Calculated properties

Crystal & Space group & Theory & Remark & Mixing energy relative to Sn₆SiO₈ and Sn₆SiS₈ in the F4̄3m structure [meV per atom] \\
\hline
Sn6SiS2O6 & R3m & rVV10 & doubtful: the cell and its end members may not have kept one structure & 14.52 \\
Sn₆SiS₆O₂ & Imm2 & DFT-LDA & doubtful: it includes the strain energy of another functional's geometry & -20.48 \\